Simulation summary

crystal & symmetry & case & method & result \\
\hline
BaSi$_{2}$ & No. 194 & - & r2SCAN meta-GGA & net moment 0.0 μB per atom \\
ZnAl$_{2}$GeN$_{4}$ & No. 31 & - & HSE06 hybrid DFT & computed band gap 4.4 eV \\
half-Heusler LiAlSi & - & - & r2SCAN meta-GGA & density 1.99 g/cm³; energy above competing phases -102 meV/atom; cohesive energy 3.53 eV/atom \\
LiAg$_{3}$Mn$_{2}$O$_{6}$ & No. 12 & temperature: 300, grain: 50 & Boltzmann equation in PET-OMat, on a structure that the potential relaxed and DFT didn't & mean lattice thermal conductivity in grains of 50 nm at 300 K by the Boltzmann equation in a learned potential 8.04 W/(m K) \\